DFT results

Ni12AlAgCu2 [P-1] / HISS (remark: doubtful: it includes the strain energy of another functional's geometry) / energy of mixing from Ni6AgCu and Ni6AlCu in the C2/m structure 18.57 meV/atom
WCoPt [Imm2] / HSE06 / computed band gap 0.00 eV
GdFeC₂ [Amm2] / PBEsol (remark: doubtful) / volume 12.1 Å³ per atom
TlAlI₄ [P2₁/c], neutral Cu interstitial (Cuᵢ), 24-atom supercell, referenced to the pure elements / PBEsol (remark: doubtful: the cell isn't fully relaxed) / defect formation energy 2.05 eV
La3Ga [P63/mmc], Al substituting for Ga, 1 in 6 / r²SCAN / substitution energy 0.32 eV
Cs₃Y₃Zn₃BiSe₈ [P1], near configuration / PBEsol (remark: doubtful) / interaction energy of the pair (negative for attraction) -1.111 eV
Ca₂Zn₃In [Cm], substitutional Ga impurity at the In site (GaIn), 1/4 substitution / HISS / density of states within about 0.4 eV of the Fermi level 0.362 states/eV per atom
Hf₂SSe₃, neutral Se vacancy defect (VSe) (site 2 of 3) in a sheet, 36-atom supercell / HSE12 / electron affinity 4.53 eV